Crystal	Space group	Case	Method	Result
AlB₃N₄	Pmm2, #25	at 6 gigapascals	rev-vdW-DF2	unit-cell parameter a 2.613 Å; cell parameter along the b axis 5.680 Å; c 9.350 Å; calculated density 2.763 g/cm^3; ⟨dNN⟩ 1.475 Å; shortest B–neighbor distance in the first coordination shell 1.410 Å
ZnPdO₂	Pmna, #53	biaxially strained by -2% in the (010) plane	PBE	unit-cell parameter a 5.267 Å; cell parameter along the b axis 4.425 Å; c 4.274 Å; calculated density 6.794 g/cm^3; ⟨dNN⟩ 2.023 Å; shortest Zn–neighbor distance in the first coordination shell 2.028 Å